{"compound": "Sr2HfO4", "space_group": "Pbam", "system": "-3% biaxial strain in the (001) plane", "method": "PBEsol", "energy relative to the unstrained structure [meV atom⁻¹]": 20.93, "mean in-plane stress σ∥ (positive = tensile) [GPa]": -7.881}
{"compound": "L12 AlPt3", "system": "-2.4% biaxial strain in the (001) plane", "method": "OFR2", "remark": "doubtful", "energy relative to the unstrained structure [meV atom⁻¹]": 20.75}
{"compound": "Ga2SeTe2", "space_group": "Imm2", "system": "+3% biaxial strain in the (001) plane", "method": "r2SCAN", "energy relative to the unstrained structure [meV atom⁻¹]": 10.36, "mean in-plane stress σ∥ (positive = tensile) [GPa]": 1.731}
{"compound": "SnMg4Se2Te3", "space_group": "R3m", "system": "+2% biaxial strain in the (0001) plane", "method": "PET-OMat-S (machine-learned potential)", "energy relative to the unstrained structure [meV atom⁻¹]": 5.559, "mean in-plane stress σ∥ (positive = tensile) [GPa]": 1.699}
{"compound": "AlInSc2N4", "space_group": "Pm", "system": "+2% uniaxial strain along [010]", "method": "r2SCAN", "energy relative to the unstrained structure [meV atom⁻¹]": 2.485, "axial stress under uniaxial loading (tensile positive) [GPa]": 2.863}
{"compound": "Ge2S3Se", "space_group": "Pm", "system": "+1% biaxial strain in the (100) plane", "method": "r²SCAN+rVV10", "energy relative to the unstrained structure [meV atom⁻¹]": 2.458, "mean in-plane stress σ∥ (positive = tensile) [GPa]": 1.872}
{"compound": "monoclinic H2CdO2", "system": "+3% biaxial strain in the (001) plane", "method": "PBEsol", "energy relative to the unstrained structure [meV atom⁻¹]": 3.611, "mean in-plane stress σ∥ (positive = tensile) [GPa]": 1.865}
{"compound": "Li4Cl3Br", "space_group": "Pm-3m", "system": "+2.4% biaxial strain in the (001) plane", "method": "PBEsol", "energy relative to the unstrained structure [meV atom⁻¹]": 3.688, "mean in-plane stress σ∥ (positive = tensile) [GPa]": 1.349}